Calculated properties

Q: What does optB88-vdW on rev-vdW-DF2 geometries give for an ordered monolayer of the thiol C6H5F9S (R-SH → RS* + H*, R = 1H,1H,2H,2H-perfluorohexyl, H* on a surface anion) on clean (111) facet of Cu2O (2.15 molecules per nm², 2 per cell) (remark: not checked against measurements; a non-stoichiometric surface may be more stable; includes a rearrangement of the surface)?
A: The energy of reaction per attached molecule starting from the unfunctionalised substrate and the gas (negative if downhill) is -2.70 eV.

Task: estimate the ωB97M-V//ωB97X-D3(BJ) result for the vapor-phase elimination of atomic Cl from AlFCl2 to give AlFCl (remark: not checked against measurements).
Answer: energy required to break the bond at T = 0 K 5.03 eV

Q: What does rev-vdW-DF2//r2SCAN+rVV10 give for the reaction OH(surface) + HBr(g) → Br(surface) + H2O(g) on hydroxylated monoclinic HfO2 (-111) slab, 2.3 terminal OH and 2.3 bridging OH per nm², 4.6 OH per nm² replaced by Br (1.31 nm² cell) (remark: not checked against measurements)?
A: The integral reaction energy at this coverage, averaged from zero coverage is -0.24 eV and the average reaction energy from 3.1 per nm² to this coverage is 0.06 eV.

Q: What does TASK give for interstitial C near the interface of SiO2 on 4H-SiC(1-100) (5.7 Å into the amorphous SiO2 from interface 1, bonded to 1 O + 1 Si at charge +2, bonded to 1 O + 2 Si at charge -2) (remark: one site in one model; includes a wider rearrangement of the stack; the same calculation in HSE06 missed its lab check)?
A: The defect level (+2/0) above EV of 4H-SiC is 0.28 eV and the defect level (0/-1) above EV of 4H-SiC is 2.95 eV.

Task: estimate the ωB97M-V/SMD//B3LYP-D4 result for the third transition state in the aqueous cleavage of the Si-O bond of SiF3-OB(OH)2 (a cluster model of borosilicate glass) by H3PO4 (3 further explicit waters, etchant at 1 mol/L, associative path; at this point: H transfer).
Answer: Wiberg bond order (WBO) of the silicon–oxygen bond to the leaving group 0.44, q_IAO(central Si) 1.97 e and IAO partial charge of the leaving oxygen atom -0.76 e

Q: What does r2SCAN+rVV10 give for polar orthorhombic (Pca21) ZrO2 ((111) film at -3% biaxial strain)?
A: The V per cation is 32.71 Å^3, the average anion off-centering along the polar direction, relative to the fluorite sites is 0.310 Å and the σ∥ (mean in-plane stress, tensile positive) is -13.3 GPa.

Q: What does RPBE on rescaled r2SCAN geometries give for a freestanding 1.1-nm-thick (100)-oriented thin film of cobalt monosilicide (P213) (20 atomic layers, both faces Co/Si-terminated and cut 0.87 Å above the next Co/Si layer, with 5.2 F atoms/nm² adsorbed in an ordered layer on the top face, 300 K, current along the less conductive in-plane <100> axis) (remark: not checked against measurements; functionals differ widely on its moments)?
A: The ballistic conductance per unit width at E − EF = -0.2 eV is 3.70 G₀/nm, the ballistic conductance per unit width at E − EF = -0.1 eV is 3.59 G₀/nm, the ballistic conductance per unit width at E − EF = +0.1 eV is 3.41 G₀/nm and the ballistic conductance per unit width at E − EF = +0.2 eV is 3.16 G₀/nm.

Q: What does r2SCAN+rVV10 give for a gain peak (mostly the symmetric C-H stretch of CH3 bonded to O) in the infrared difference spectrum (after less before, reacting groups only, field normal to the surface, 20 cm-1 line width) of the step N-H* + Hf(OMe)4 → N-Hf(OMe)3* + MeOH on β-phase Si3N4 (0001) surface with areal densities of 6.0 NH2/nm² and 6.0 NH/nm² (1.5 nm² cell) (remark: not checked against measurements; the product may have lower forms)?
A: The IR intensity gained per cell (single-line equivalent at equal height) is 100 km/mol.

Task: estimate the HSE06 result for a substitutional chromium impurity at the titanium site (Cr_Ti) in macedonite (lead titanium oxide).
Answer: closest chromium–oxygen distance, charge state +1 1.57 Å, magnitude of the Cr displacement from its lattice site for defect charge +1 0.03 Å, closest chromium–oxygen distance, charge state 0 1.67 Å, magnitude of the Cr displacement from its lattice site for defect charge 0 0.06 Å, closest chromium–oxygen distance, charge state -1 1.87 Å and magnitude of the Cr displacement from its lattice site for defect charge -1 0.16 Å

Task: estimate the r2SCAN on r2SCAN+rVV10 geometries result for a Mo atom (in ClMoO2; bonded to 2 O and Cl, and to N of the surface) of the adsorbed product of the step MoO2Cl2 → MoO2Cl* + Cl* on bare (10-10) face of AlN (coverage 1.08 per nm²) (remark: the product may have lower forms).
Answer: ground-state partial charge on Mo from Bader analysis 2.45 e

Q: What does scalar-relativistic r2SCAN give for an isolated Be⁰–Al⁰ atom pair (lowest electronic state found, positive if the Al end is positive)?
A: The dipole moment at a separation of 0.25 Å is -1.39 D, the dipole moment at a separation of 0.3 Å is -1.03 D, the dipole moment at a separation of 0.35 Å is -0.62 D, the dipole moment at a separation of 0.4 Å is -0.35 D, the dipole moment at a separation of 0.45 Å is -0.10 D and the dipole moment at a separation of 0.5 Å is 0.08 D.

Q: What does r2SCAN with half a core hole give for an O atom (neighbours Zn at 2.00 Å (which has 4 O), In at 2.11 Å (5 O), In at 2.36 Å (5 O), In at 2.41 Å (5 O)) in a-InGaZnO (In:Ga:Zn = 4:1:1) (defect-free, quenched sample 3, 1 eV broadening, energy scale calibrated to ZnO's measured peak) (remark: such values missed their lab check; a learned potential made the glass)?
A: The O K-edge absorption onset at a cross section of 0.25 Mb is 531.20 eV, the center of gravity of the O K-edge absorption from 528 to 548 eV is 538.12 eV, the O K-edge XAS peak position (1st of 2 peaks) is 533.4 eV and the hν at the 2nd of 2 O K-edge absorption maxima is 537.9 eV.

Q: What does PBEsol ΔSCF on r2SCAN+rVV10 geometries give for a Si atom (in C3H9Si; bonded to 3 C, and to Si of the surface) of the adsorbed product of the step Si-H* + SiMe3(NMe2) → Si-SiMe3* + HNMe2 on Si(100)-(2×1) with the dangling bond of every dimer atom saturated by one H (coverage 0.85 per nm²) (remark: not checked against measurements; the product may have lower forms)?
A: The Si 2p3/2 core-level shift relative to Si bonded to N and 3 C in gas-phase SiMe3(NMe2) is -1.33 eV.

Q: What does CCSD(T)//ωB97X-D3(BJ) give for the vapor-phase elimination of atomic O from TeO2Cl to give TeOCl (remark: not checked against measurements)?
A: The energy required to break the bond at T = 0 K is 2.35 eV.

Q: What does transition-state theory on ωB97M-V//r2SCAN+rVV10 give for the reaction MoF6 → MoF5* + F* (with one of the surface's O pulled off it and onto the Mo in the product's settled form) on amorphous Ta2O5 surface with an OH density of 4.7 nm⁻² (1.27 nm² cell, gas at 10 Pa) (remark: r2SCAN+rVV10 missed its lab check on sticking probabilities; includes a surface proton's move; one patch of a glass that a learned potential made; the slab has a lower form; with estimated vibrations)?
A: The log k (base 10, k in s⁻¹) for the surface reaction from the adsorbed state at 250 °C is 7.4.

Q: What does HISS give for O_i in a-InGaZnO4 (quench rate 3 K/ps) (at a site where it rests at charge 0 as a peroxide ion, with O bonded to Zn at 1.97 Å, Ga at 2.11 Å, In at 2.29 Å, and O bonded to Zn at 2.08 Å, Zn at 2.14 Å) (remark: a learned potential made the glass; not checked against measurements, and a related check on crystals missed; a single hole may be bound too weakly; one site in one model; includes a lasting rearrangement of the glass)?
A: The Ec − ε(0/-1) is 1.35 eV and the ε(0/-1) − Ev is 2.15 eV.